Relaxed structures from a DFT study of Hg on Mg's site in MgO (Fm-3m)

They can include metastable forms and reference structures, such as a clean host or a free molecule. Learned potentials proposed many of the starting structures, and made any amorphous part.

A periodic cell (HgMg79O80, charge -2), relaxed in HSE06:
160
Lattice="4.2038 8.4076 -8.4076 8.4076 8.4076 4.2038 8.4076 -8.4076 4.2038" pbc="T T T"
Mg 4.202 6.325 -6.327
O 6.307 6.302 -6.302
Mg 6.28 8.408 -6.326
O 8.452 8.408 -6.265
O 8.36 2.138 -4.209
Mg 10.531 2.083 -4.206
O 2.102 4.204 -4.204
Mg 4.196 4.202 -4.197
O 6.299 4.211 -4.203
Mg 8.401 4.206 -4.211
O 10.473 4.252 -4.206
O 4.199 6.27 -4.156
Mg 6.29 6.313 -4.206
O 8.398 6.308 -4.205
Mg 10.491 6.315 -4.207
O 6.333 8.408 -4.16
Mg 8.399 8.407 -4.206
O 10.515 8.407 -4.196
O 8.398 10.507 -4.205
Mg 10.491 10.5 -4.207
O 10.473 12.563 -4.206
Mg 6.306 0 -2.102
O 8.363 0 -2.075
Mg 10.53 0 -2.127
O 2.105 2.106 -2.103
Mg 4.202 2.094 -2.086
O 6.306 2.107 -2.102
Mg 8.409 2.094 -2.118
O 10.506 2.106 -2.101
Mg 12.609 2.083 -2.123
O 14.714 2.106 -2.098
O 4.205 4.196 -2.095
Mg 6.306 4.204 -2.102
O 8.406 4.196 -2.109
Mg 10.518 4.204 -2.112
Mg 14.703 4.204 -2.111
O 12.61 4.252 -2.065
O 6.306 6.3 -2.102
Mg 8.407 6.286 -2.116
O 10.51 6.312 -2.11
Mg 12.609 6.315 -2.083
O 14.706 6.312 -2.103
Mg 16.817 6.312 -2.093
Mg 6.306 8.408 -2.102
O 8.418 8.408 -2.129
Mg 10.524 8.407 -2.111
O 12.619 8.407 -2.107
Mg 14.705 8.407 -2.116
Mg 8.407 10.529 -2.116
O 10.51 10.503 -2.11
Mg 12.609 10.499 -2.083
O 14.706 10.503 -2.103
Mg 16.817 10.503 -2.093
Mg 10.518 12.611 -2.112
O 12.61 12.563 -2.065
Mg 14.703 12.611 -2.111
O 12.607 0.001 -1.758
Mg 8.415 8.408 -0.119
Mg 6.32 -2.122 -0.001
O 8.409 -2.1 -0.01
Mg 10.519 -2.096 -0.002
O 2.446 0.001 0.004
Mg 4.322 0 0.008
O 6.332 0 0.01
Mg 8.41 0 -0.009
O 10.469 0 0.044
Mg 2.08 2.083 0.002
O 4.252 2.138 0.005
Mg 6.32 2.122 -0.001
O 8.409 2.1 -0.01
Mg 10.519 2.096 -0.002
O 12.606 2.138 0.048
Mg 14.697 2.094 -0.002
Mg 4.211 4.206 0.007
O 6.313 4.211 -0.001
Mg 8.415 4.202 -0.007
O 10.51 4.204 0
Mg 12.604 4.206 0.007
O 14.706 4.196 0.001
Mg 16.809 4.202 -0.007
Mg 6.322 6.314 0.002
O 8.413 6.27 -0.048
Mg 10.5 6.312 0.002
O 12.61 6.308 0.01
Mg 14.699 6.286 0.001
O 16.768 6.27 -0.005
Mg 18.939 6.325 -0.002
O 10.55 8.408 -0.045
Mg 12.609 8.407 0.009
O 14.687 8.408 -0.01
Mg 16.697 8.408 -0.008
O 18.573 8.409 -0.003
Mg 10.5 10.503 0.002
O 12.61 10.507 0.01
Mg 14.699 10.529 0.001
Mg 12.604 0 0.118
O 8.412 8.409 1.756
O 4.204 -4.204 2.102
Mg 6.316 -4.204 2.11
O 8.409 -4.156 2.066
Mg 10.501 -4.204 2.112
Mg 4.202 -2.096 2.093
O 6.313 -2.096 2.103
Mg 8.411 -2.092 2.083
O 10.509 -2.095 2.109
Mg 12.612 -2.122 2.116
Mg 6.314 0 2.116
O 8.4 0 2.107
Mg 10.496 0 2.11
O 12.601 0 2.128
Mg 4.202 2.096 2.093
O 6.313 2.095 2.103
Mg 8.411 2.092 2.083
O 10.509 2.095 2.109
Mg 12.612 2.122 2.116
O 14.713 2.107 2.102
O 4.204 4.204 2.102
Mg 6.316 4.204 2.111
O 8.409 4.155 2.065
Mg 10.501 4.204 2.112
O 12.613 4.211 2.109
Mg 14.713 4.204 2.102
O 16.814 4.211 2.095
O 6.305 6.302 2.098
Mg 8.41 6.325 2.124
O 10.513 6.302 2.101
Mg 12.609 6.314 2.118
O 14.713 6.3 2.102
Mg 16.817 6.313 2.086
O 18.914 6.302 2.103
Mg 10.488 8.408 2.127
O 12.656 8.408 2.075
O 8.408 -5.959 4.204
O 10.546 -4.156 4.205
Mg 8.408 -4.082 4.204
O 8.408 -2.067 4.204
Mg 10.528 -2.092 4.207
O 12.621 -2.1 4.205
Mg 8.408 0 4.204
O 10.504 0 4.196
Mg 12.62 0 4.206
O 14.686 0 4.159
O 8.408 2.067 4.204
Mg 10.528 2.092 4.207
O 12.621 2.1 4.205
Mg 14.729 2.094 4.206
O 16.82 2.138 4.156
Mg 8.408 4.081 4.204
O 10.546 4.155 4.206
Mg 12.618 4.202 4.211
O 14.72 4.196 4.202
Mg 16.823 4.206 4.197
O 8.408 5.957 4.204
Mg 10.488 6.325 4.206
O 12.659 6.27 4.209
Hg 8.408 8.406 4.203
O 12.567 0 6.265
Mg 14.739 0 6.326
O 14.712 2.106 6.302
Mg 16.817 2.083 6.327

A periodic cell (HgMg79O80, charge -1, net moment 1 μB), relaxed in HSE06:
160
Lattice="4.2038 8.4076 -8.4076 8.4076 8.4076 4.2038 8.4076 -8.4076 4.2038" pbc="T T T"
Mg 4.203 6.3 -6.302
O 6.305 6.304 -6.305
Mg 6.307 8.408 -6.301
O 8.438 8.408 -6.277
O 8.375 2.127 -4.207
Mg 10.506 2.107 -4.205
O 2.102 4.204 -4.204
Mg 4.2 4.2 -4.197
O 6.301 4.209 -4.203
Mg 8.401 4.208 -4.208
O 10.484 4.237 -4.205
O 4.2 6.28 -4.172
Mg 6.297 6.309 -4.202
O 8.401 6.307 -4.204
Mg 10.498 6.313 -4.205
O 6.326 8.408 -4.173
Mg 8.405 8.408 -4.202
O 10.514 8.408 -4.198
O 8.401 10.508 -4.204
Mg 10.498 10.503 -4.205
O 10.484 12.578 -4.205
Mg 6.306 0 -2.102
O 8.377 0 -2.082
Mg 10.505 0 -2.1
O 2.103 2.103 -2.101
Mg 4.206 2.098 -2.093
O 6.306 2.106 -2.102
Mg 8.406 2.098 -2.111
O 10.508 2.103 -2.103
Mg 12.61 2.107 -2.098
O 14.713 2.103 -2.101
O 4.205 4.199 -2.098
Mg 6.306 4.204 -2.102
O 8.407 4.199 -2.106
Mg 10.514 4.207 -2.107
O 12.61 4.237 -2.076
Mg 14.709 4.207 -2.106
O 6.306 6.302 -2.102
Mg 8.408 6.293 -2.111
O 10.51 6.31 -2.107
Mg 12.61 6.313 -2.09
O 14.709 6.31 -2.103
Mg 16.813 6.308 -2.098
Mg 6.306 8.408 -2.102
O 8.415 8.408 -2.117
Mg 10.52 8.408 -2.107
O 12.618 8.408 -2.106
Mg 14.708 8.408 -2.113
Mg 8.407 10.522 -2.111
O 10.51 10.505 -2.107
Mg 12.61 10.503 -2.09
O 14.709 10.505 -2.103
Mg 16.813 10.507 -2.098
Mg 10.514 12.608 -2.107
O 12.61 12.578 -2.076
Mg 14.709 12.608 -2.106
O 12.609 0 -1.842
Mg 8.413 8.408 -0.083
Mg 6.315 -2.115 0
O 8.408 -2.1 -0.007
Mg 10.513 -2.099 0.002
Hg 0 0 0
O 2.362 0 0.002
Mg 4.286 0 0.005
O 6.32 0 0.007
Mg 8.405 0 -0.002
O 10.481 0 0.03
Mg 2.106 2.107 0.001
O 4.236 2.127 0.003
Mg 6.315 2.115 0
O 8.408 2.1 -0.007
Mg 10.513 2.099 0.002
O 12.608 2.127 0.032
Mg 14.705 2.098 0.002
Mg 4.211 4.208 0.004
O 6.31 4.209 -0.001
Mg 8.412 4.2 -0.007
O 10.51 4.204 0
Mg 12.607 4.208 0.007
O 14.709 4.199 0.001
Mg 16.808 4.2 -0.004
Mg 6.315 6.309 -0.002
O 8.411 6.28 -0.032
Mg 10.506 6.308 -0.002
O 12.611 6.307 0.007
Mg 14.704 6.293 0
O 16.783 6.28 -0.003
Mg 18.913 6.3 -0.001
O 10.538 8.408 -0.03
Mg 12.614 8.408 0.002
O 14.699 8.408 -0.007
Mg 16.733 8.408 -0.005
O 18.657 8.408 -0.002
Mg 10.506 10.507 -0.002
O 12.611 10.508 0.007
Mg 14.704 10.522 0
Mg 12.606 0 0.082
O 8.41 8.408 1.841
O 4.204 -4.204 2.102
Mg 6.311 -4.201 2.106
O 8.409 -4.171 2.076
Mg 10.506 -4.201 2.107
Mg 4.206 -2.099 2.098
O 6.31 -2.098 2.103
Mg 8.409 -2.095 2.09
O 10.509 -2.098 2.106
Mg 12.612 -2.115 2.111
Mg 6.311 0 2.113
O 8.401 0 2.106
Mg 10.499 0 2.107
O 12.604 0 2.116
Mg 4.206 2.099 2.098
O 6.31 2.098 2.103
Mg 8.409 2.095 2.09
O 10.509 2.098 2.106
Mg 12.612 2.115 2.111
O 14.713 2.105 2.102
O 4.204 4.204 2.102
Mg 6.311 4.201 2.106
O 8.409 4.171 2.076
Mg 10.506 4.201 2.107
O 12.612 4.209 2.106
Mg 14.713 4.204 2.102
O 16.814 4.209 2.097
O 6.306 6.304 2.101
Mg 8.409 6.3 2.098
O 10.511 6.304 2.103
Mg 12.614 6.309 2.111
O 14.713 6.302 2.102
Mg 16.813 6.309 2.093
O 18.916 6.304 2.101
Mg 10.514 8.408 2.1
O 12.642 8.408 2.082
O 8.408 -6.043 4.204
O 10.535 -4.171 4.205
Mg 8.408 -4.119 4.204
O 8.408 -2.081 4.204
Mg 10.522 -2.095 4.205
O 12.618 -2.1 4.204
Mg 8.408 0 4.204
O 10.506 0 4.197
Mg 12.614 0 4.201
O 14.693 0 4.173
O 8.408 2.081 4.204
Mg 10.522 2.095 4.205
O 12.618 2.1 4.204
Mg 14.722 2.098 4.202
O 16.819 2.127 4.171
Mg 8.408 4.119 4.204
O 10.535 4.171 4.205
Mg 12.618 4.2 4.208
O 14.718 4.199 4.203
Mg 16.819 4.208 4.197
O 8.408 6.043 4.204
Mg 10.513 6.3 4.205
O 12.644 6.28 4.207
O 12.582 0 6.277
Mg 14.712 0 6.301
O 14.714 2.103 6.305
Mg 16.817 2.107 6.302

A periodic cell (HgMg79O80, charge +2, net moment 2 μB), relaxed in HSE06:
160
Lattice="4.2038 8.4076 -8.4076 8.4076 8.4076 4.2038 8.4076 -8.4076 4.2038" pbc="T T T"
Mg 4.214 6.301 -6.308
O 6.306 6.306 -6.306
Mg 8.397 6.301 -6.304
Mg 6.306 8.408 -6.306
Mg 8.397 10.514 -6.304
O 8.409 2.096 -4.208
Mg 10.514 2.106 -4.215
O 12.605 2.1 -4.199
Mg 4.216 4.193 -4.202
O 6.311 4.201 -4.201
Mg 8.409 4.215 -4.216
O 10.51 4.204 -4.204
Mg 12.61 4.193 -4.192
O 4.208 6.311 -4.202
Mg 6.317 6.3 -4.204
O 8.414 6.308 -4.209
Mg 10.506 6.302 -4.193
O 12.61 6.311 -4.199
O 6.32 8.408 -4.205
Mg 8.401 8.408 -4.194
O 10.517 8.408 -4.201
O 8.414 10.508 -4.209
Mg 10.506 10.514 -4.193
O 12.61 10.504 -4.199
O 10.51 12.611 -4.204
Mg 12.61 12.622 -4.192
O 12.605 14.715 -4.199
Mg 12.609 8.408 -4.124
Mg 10.566 0 -2.157
Mg 8.408 2.16 -2.159
O 8.408 0 -2.143
O 12.613 0 -2.092
O 2.099 2.1 -2.1
Mg 4.193 2.106 -2.106
O 6.321 2.089 -2.087
O 10.495 2.089 -2.087
Mg 12.622 2.107 -2.104
O 14.713 2.102 -2.102
O 4.204 4.204 -2.102
Mg 6.303 4.216 -2.107
O 8.409 4.209 -2.096
Mg 10.514 4.216 -2.104
O 12.609 4.201 -2.097
Mg 14.713 4.204 -2.102
O 6.308 6.307 -2.104
Mg 8.409 6.317 -2.106
O 10.512 6.307 -2.099
Mg 12.611 6.3 -2.091
O 14.713 6.306 -2.102
Mg 6.317 8.408 -2.095
O 8.411 8.408 -2.104
Mg 10.503 8.408 -2.091
O 12.612 8.408 -2.088
Mg 14.713 8.408 -2.102
Mg 8.409 10.498 -2.106
O 10.512 10.508 -2.099
Mg 12.611 10.515 -2.091
O 14.713 10.509 -2.102
Mg 10.514 12.599 -2.104
O 12.609 12.614 -2.097
Mg 14.713 12.611 -2.102
Mg 16.818 8.408 -0.08
Mg 6.249 -2.16 -0.001
Mg 10.566 -2.16 0.001
O 8.408 -2.145 0
O 2.088 0 0.001
Mg 4.124 0 -0.002
O 6.264 0 -0.001
Hg 8.408 0 0
O 10.551 0 0.001
Mg 12.691 0 0.002
Mg 2.091 2.108 0
O 4.2 2.097 -0.002
O 8.408 2.145 0
O 12.616 2.097 0.001
Mg 14.724 2.108 0
Mg 6.249 2.16 -0.001
Mg 10.566 2.16 0.001
Mg 4.192 4.215 -0.002
O 6.311 4.209 -0.002
O 10.504 4.209 0.002
Mg 12.624 4.215 0.002
O 14.719 4.206 0.003
Mg 16.817 4.193 -0.012
Mg 8.408 4.286 0
Mg 6.301 6.317 -0.002
O 8.408 6.32 0
Mg 10.514 6.317 0.002
O 12.616 6.308 0.006
Mg 14.712 6.301 -0.01
O 16.816 6.311 -0.004
Mg 18.921 6.302 -0.011
Mg 8.408 8.408 0
O 10.512 8.408 0.003
Mg 12.602 8.408 -0.006
O 14.723 8.408 -0.002
O 18.909 8.408 -0.003
Mg 10.514 10.498 0.002
O 12.616 10.508 0.006
Mg 14.712 10.514 -0.01
Mg 16.816 6.248 2.045
Mg 14.658 8.408 2.046
Mg 6.301 -4.216 2.104
O 8.406 -4.209 2.096
Mg 10.512 -4.216 2.107
O 6.32 -2.089 2.087
O 10.494 -2.089 2.087
Mg 12.623 -2.106 2.106
O 4.202 0 2.092
O 8.407 0 2.143
O 12.614 0 2.094
O 6.32 2.089 2.087
O 10.494 2.089 2.087
Mg 12.623 2.106 2.106
O 14.716 2.1 2.1
O 4.207 4.201 2.096
Mg 6.301 4.216 2.104
O 8.406 4.209 2.096
Mg 10.512 4.216 2.107
O 12.611 4.204 2.102
Mg 14.711 4.192 2.097
O 16.817 4.199 2.108
O 6.304 6.307 2.099
Mg 8.406 6.317 2.106
O 10.507 6.307 2.104
Mg 12.6 6.302 2.098
O 14.728 6.319 2.116
O 18.903 6.319 2.117
O 8.405 8.408 2.104
Mg 10.498 8.408 2.095
O 12.609 8.408 2.11
Mg 8.407 -2.16 2.158
Mg 6.25 0 2.157
Mg 10.565 0 2.158
Mg 8.407 2.16 2.158
O 10.504 -4.201 4.201
Mg 10.511 -2.107 4.214
O 12.606 -2.1 4.197
O 10.5 0 4.205
Mg 12.621 0 4.21
O 14.711 0 4.201
Mg 10.511 2.107 4.214
O 12.606 2.1 4.197
Mg 14.709 2.09 4.202
O 16.815 2.088 4.204
Mg 16.815 4.122 4.204
O 10.504 4.201 4.201
Mg 12.599 4.193 4.202
O 14.719 4.199 4.202
O 18.911 4.199 4.205
Mg 10.499 6.3 4.204
O 12.607 6.311 4.202
Mg 8.414 8.408 4.194
Mg 12.611 -2.108 6.295
O 12.61 0 6.291
Mg 14.72 0 6.294
Mg 12.611 2.108 6.295
O 14.711 2.1 6.303
Mg 16.814 2.09 6.31
O 12.614 4.206 6.3

A periodic cell (HgMg79O80, charge +1, net moment 1 μB), relaxed in HSE06:
160
Lattice="4.2038 8.4076 -8.4076 8.4076 8.4076 4.2038 8.4076 -8.4076 4.2038" pbc="T T T"
Mg 4.208 6.307 -6.309
O 6.306 6.309 -6.307
Mg 8.404 6.307 -6.304
Mg 6.306 8.407 -6.307
Mg 8.404 10.507 -6.304
O 8.41 2.118 -4.234
Mg 10.513 2.105 -4.222
Mg 4.212 4.199 -4.203
O 6.307 4.205 -4.204
Mg 8.409 4.211 -4.217
O 10.51 4.203 -4.205
Mg 12.61 4.196 -4.192
O 4.207 6.31 -4.202
Mg 6.312 6.301 -4.204
O 8.409 6.305 -4.206
Mg 10.506 6.302 -4.187
O 12.609 6.288 -4.175
O 6.313 8.407 -4.203
Mg 8.402 8.407 -4.193
O 10.493 8.407 -4.175
O 8.409 10.509 -4.206
Mg 10.506 10.512 -4.187
O 12.609 10.526 -4.175
O 10.51 12.611 -4.205
Mg 12.61 12.619 -4.192
Mg 12.608 8.407 -4.131
O 8.408 0 -2.288
Mg 10.525 0 -2.169
Mg 8.408 2.117 -2.17
O 12.61 0 -2.1
O 2.101 2.101 -2.103
Mg 4.199 2.102 -2.109
O 6.316 2.092 -2.098
O 10.499 2.09 -2.096
Mg 12.616 2.099 -2.105
O 14.713 2.098 -2.103
O 4.204 4.203 -2.103
Mg 6.307 4.208 -2.108
O 8.408 4.202 -2.102
Mg 10.509 4.206 -2.105
O 12.608 4.193 -2.094
Mg 14.713 4.198 -2.103
O 6.307 6.305 -2.103
Mg 8.407 6.31 -2.105
O 10.506 6.301 -2.094
Mg 12.609 6.295 -2.092
O 14.713 6.298 -2.103
Mg 6.311 8.407 -2.095
O 8.403 8.407 -2.097
Mg 10.5 8.407 -2.091
O 12.606 8.407 -2.089
Mg 14.713 8.407 -2.103
Mg 8.407 10.504 -2.105
O 10.506 10.513 -2.094
Mg 12.609 10.519 -2.092
O 14.713 10.516 -2.103
Mg 10.509 12.609 -2.105
O 12.608 12.622 -2.094
Mg 14.713 12.616 -2.103
Mg 16.819 8.407 -0.074
O 10.506 -4.205 0.002
O 8.408 -2.158 -0.001
Mg 6.264 -2.143 -0.002
Mg 10.552 -2.143 0.001
O 2.095 0 -0.003
Mg 4.148 0 -0.004
O 6.247 0 -0.003
Hg 8.408 0 -0.001
O 10.568 0 0.001
Mg 12.667 0 0.002
Mg 2.095 2.106 -0.002
O 4.201 2.097 -0.004
Mg 6.264 2.143 -0.002
Mg 10.552 2.143 0.001
O 12.615 2.097 0.002
Mg 14.72 2.106 0
O 8.408 2.158 -0.001
Mg 4.196 4.208 -0.003
O 6.309 4.204 -0.004
O 10.506 4.204 0.002
Mg 12.62 4.208 0.001
O 14.715 4.202 0
Mg 16.817 4.196 -0.013
Mg 8.408 4.259 -0.001
Mg 6.303 6.31 -0.002
O 8.408 6.311 -0.001
Mg 10.513 6.31 0.001
O 12.613 6.302 0.003
Mg 14.713 6.301 -0.017
O 16.817 6.288 -0.031
Mg 18.92 6.302 -0.019
Mg 8.408 8.407 -0.001
O 10.51 8.407 0.001
Mg 12.605 8.407 -0.01
O 14.701 8.407 -0.028
O 18.934 8.407 -0.03
Mg 10.513 10.504 0.001
O 12.613 10.512 0.003
Mg 14.713 10.514 -0.017
Mg 16.816 6.29 2.033
Mg 14.699 8.407 2.033
O 4.207 -4.193 2.092
Mg 6.307 -4.206 2.103
O 8.408 -4.202 2.1
Mg 10.509 -4.209 2.106
O 6.316 -2.091 2.095
O 10.499 -2.093 2.097
Mg 12.617 -2.102 2.107
O 4.205 0 2.099
O 12.61 0 2.102
O 6.316 2.09 2.095
O 10.499 2.092 2.097
Mg 12.617 2.102 2.107
O 14.714 2.101 2.101
O 4.207 4.193 2.092
Mg 6.307 4.206 2.103
O 8.408 4.202 2.1
Mg 10.509 4.208 2.106
O 12.611 4.203 2.101
Mg 14.714 4.198 2.096
O 16.815 4.205 2.102
O 6.309 6.301 2.092
Mg 8.408 6.31 2.103
O 10.509 6.305 2.101
Mg 12.606 6.305 2.095
O 14.724 6.315 2.105
O 18.907 6.316 2.107
O 8.412 8.407 2.096
Mg 10.505 8.407 2.093
O 12.612 8.407 2.1
Mg 8.407 -2.117 2.169
Mg 6.291 0 2.167
Mg 10.524 0 2.169
Mg 8.407 2.117 2.169
O 8.407 0 2.287
O 8.406 -6.306 4.204
O 10.508 -4.206 4.202
Mg 10.51 -2.107 4.219
O 12.61 -2.105 4.2
O 10.522 0 4.23
Mg 12.618 0 4.212
O 14.713 0 4.201
Mg 10.51 2.106 4.219
O 12.61 2.105 4.2
Mg 14.71 2.097 4.202
O 16.815 2.096 4.203
Mg 16.815 4.148 4.203
O 10.508 4.205 4.202
Mg 12.603 4.199 4.201
O 14.717 4.203 4.2
O 8.406 6.305 4.204
Mg 10.503 6.301 4.202
O 12.608 6.31 4.2
Mg 8.413 8.407 4.191
Mg 12.614 -2.112 6.294
O 12.617 0 6.292
Mg 14.723 0 6.293
Mg 12.614 2.112 6.294
O 14.717 2.105 6.296
Mg 16.816 2.097 6.307

A periodic cell (HgMg79O80), relaxed in HSE06:
160
Lattice="4.2038 8.4076 -8.4076 8.4076 8.4076 4.2038 8.4076 -8.4076 4.2038" pbc="T T T"
Mg 4.209 6.306 -6.304
O 6.306 6.303 -6.307
Mg 6.306 8.407 -6.307
O 8.39 8.407 -6.296
O 8.41 2.115 -4.223
Mg 10.51 2.101 -4.21
O 12.611 2.1 -4.2
Mg 4.211 4.198 -4.203
O 6.309 4.2 -4.204
Mg 8.41 4.209 -4.212
O 10.51 4.203 -4.205
Mg 12.61 4.198 -4.197
O 4.222 6.291 -4.203
Mg 6.311 6.298 -4.205
O 8.408 6.307 -4.209
Mg 10.509 6.305 -4.199
O 12.609 6.291 -4.187
O 6.312 8.407 -4.201
Mg 8.402 8.407 -4.202
O 10.494 8.407 -4.188
Mg 12.608 8.407 -4.153
O 8.408 10.508 -4.209
Mg 10.509 10.509 -4.199
O 12.609 10.523 -4.187
O 10.51 12.611 -4.205
Mg 12.61 12.617 -4.197
O 12.611 14.714 -4.2
O 8.409 0 -2.267
Mg 10.534 0 -2.125
O 12.629 0 -2.114
O 2.1 2.099 -2.103
Mg 4.199 2.101 -2.103
O 6.31 2.098 -2.099
Mg 8.408 2.126 -2.126
O 10.506 2.098 -2.098
Mg 12.617 2.101 -2.1
O 14.713 2.104 -2.103
O 4.204 4.203 -2.103
Mg 6.307 4.209 -2.102
O 8.408 4.222 -2.117
Mg 10.509 4.209 -2.101
O 12.611 4.2 -2.1
Mg 14.713 4.203 -2.103
O 6.308 6.308 -2.102
Mg 8.408 6.311 -2.109
O 10.509 6.308 -2.1
Mg 12.611 6.298 -2.097
O 14.713 6.303 -2.103
Mg 6.31 8.407 -2.096
O 8.404 8.407 -2.101
Mg 10.502 8.407 -2.099
O 12.608 8.407 -2.096
Mg 14.713 8.407 -2.103
Mg 8.408 10.504 -2.109
O 10.509 10.507 -2.1
Mg 12.611 10.516 -2.097
O 14.713 10.511 -2.103
Mg 10.509 12.605 -2.102
O 12.611 12.615 -2.1
Mg 14.713 12.611 -2.103
Mg 16.819 8.407 -0.053
O 8.408 -2.268 -0.001
Mg 6.282 -2.127 -0.001
Mg 10.534 -2.127 0
O 2.095 0 -0.005
Mg 4.152 0 -0.004
O 6.141 0 -0.002
Hg 8.408 0 -0.001
O 10.675 0 0
Mg 12.663 0 0.002
Mg 2.097 2.109 -0.001
O 4.186 2.116 -0.003
Mg 6.282 2.126 -0.001
Mg 10.534 2.126 0
O 12.63 2.116 0.001
Mg 14.719 2.109 -0.001
O 8.408 2.268 -0.001
Mg 4.196 4.209 -0.003
O 6.292 4.222 -0.002
O 10.524 4.222 0
Mg 12.619 4.209 0.001
O 14.716 4.207 -0.001
Mg 16.817 4.198 -0.008
Mg 8.408 4.257 -0.001
Mg 6.3 6.311 -0.001
O 8.408 6.316 -0.001
Mg 10.516 6.311 -0.001
O 12.616 6.307 0
Mg 14.717 6.306 -0.006
O 16.817 6.291 -0.019
Mg 18.917 6.305 -0.006
Mg 8.408 8.407 -0.001
O 10.507 8.407 -0.005
Mg 12.609 8.407 -0.006
O 14.703 8.407 -0.018
O 18.933 8.407 -0.018
Mg 10.516 10.504 -0.001
O 12.616 10.508 0
Mg 14.717 10.509 -0.006
O 10.524 12.592 0
O 4.204 -4.201 2.098
Mg 6.306 -4.21 2.1
O 8.407 -4.223 2.115
Mg 10.509 -4.21 2.101
Mg 4.198 -2.102 2.098
O 6.309 -2.099 2.096
Mg 8.407 -2.127 2.125
O 10.505 -2.099 2.097
Mg 12.617 -2.102 2.101
Mg 6.281 0 2.124
Mg 10.532 0 2.126
O 12.628 0 2.117
Mg 4.198 2.101 2.098
O 6.309 2.098 2.096
Mg 8.407 2.126 2.125
O 10.505 2.098 2.097
Mg 12.617 2.101 2.101
O 14.716 2.099 2.101
O 4.204 4.2 2.098
Mg 6.306 4.209 2.1
O 8.407 4.222 2.115
Mg 10.509 4.209 2.101
O 12.611 4.203 2.101
Mg 14.715 4.198 2.101
O 16.816 4.185 2.087
O 6.306 6.308 2.098
Mg 8.408 6.311 2.107
O 10.507 6.308 2.101
Mg 12.607 6.305 2.101
O 14.718 6.309 2.105
Mg 16.816 6.281 2.077
O 18.914 6.309 2.106
O 8.411 8.407 2.099
Mg 10.506 8.407 2.094
O 12.595 8.407 2.085
Mg 14.691 8.407 2.077
O 8.407 0 2.266
O 10.506 -4.201 4.203
Mg 10.506 -2.102 4.208
O 12.607 -2.101 4.202
O 10.52 0 4.221
Mg 12.614 0 4.209
O 14.715 0 4.207
Mg 10.506 2.101 4.208
O 12.607 2.1 4.202
Mg 14.707 2.096 4.203
O 16.815 2.091 4.203
Mg 16.816 4.15 4.203
O 10.506 4.2 4.203
Mg 12.604 4.197 4.201
O 14.699 4.185 4.202
Mg 10.504 6.298 4.203
O 12.593 6.291 4.201
Mg 8.413 8.407 4.2
Mg 12.612 -2.109 6.299
O 12.615 0 6.298
Mg 14.721 0 6.301
Mg 12.612 2.109 6.299
O 14.714 2.099 6.302
Mg 16.815 2.096 6.311
